Simulation summary

CaSnO2 in Pmmn was studied in HSE06+BSE, where its median of the optical transition energies equals 1.109 eV.
Within HSE06 hybrid DFT, F2 O3 Pb2 Ti1 in P4/nmm, no. 129 is found to have a m_e* of 0.87 m_e.
Within DFT-LDA, C10H4F3NO2S in P21/c, no. 14 (under an applied pressure of 4 GPa) (remark: doubtful) is found to have a hole effective mass m_h* harmonically averaged over directions of 4.351 m_e.
Ag1 Al3 P2 Se2 in P-4m2, no. 115 (lattice parameters set to AgAl3As2Se2 values) was studied in HSE06 hybrid DFT, where its m_e* equals 0.42 m_e.
B2 Cu2 S3 Se1 in P1, no. 1 was studied in DFT (PBEsol), where its m_e* equals 0.43 m_e.
Within PET-MAD-S 1.6 (machine-learned potential), Ag2 Cu1 Nb1 S3 Te1 in Cc, no. 9 is found to have a transverse sound velocity v_t of the polycrystalline aggregate of 1.596 km s⁻¹ and an elastic Debye temperature θ_D of 178.3 K.
intermetallic YRuIr in Imma, no. 74 was studied in HLE17, where its mean density of states in a window of roughly ±0.2 eV centred on E_F equals 0.898 states/eV per atom.
Within r2SCAN meta-GGA, ZrW2 in P63/mmc (on the lattice of TiW2) is found to have a bulk modulus B of 293 GPa.
Ag2TcF6 in P-3m1 was studied in r2SCAN meta-GGA, where its volumetric mass density equals 6.172 g/cm3, its avg. NN distance r_NN equals 2.078 Å, its unit-cell edge length a equals 5.616 Å, its unit-cell edge length c equals 4.212 Å and its mean Ag-site bond distance (CN = 3) equals 2.555 Å.
ordered FeS0.25Te0.75 in P4mm, no. 99 was studied in rev-vdW-DF2, where its calculated E_gap equals 0.0 eV.
Within r2SCAN meta-GGA, Bi2RuAlO6 (bismuth ruthenium aluminum oxide) in R-3, no. 148 is found to have a unit-cell edge length a of 5.612 Å, a unit-cell edge length c of 12.84 Å, a volumetric mass density of 9.132 g/cm3, an avg. NN distance r_NN of 2.025 Å, a shortest Bi–neighbor distance in the first coordination shell of 2.395 Å and a distance from Bi to its farthest first-shell neighbor of 2.398 Å.
Cs2PdSe2 in Immm was studied in PET-OMAD-S (machine-learned potential) (remark: without LO-TO splitting), where its top zone-centre optical mode equals 229 cm^-1.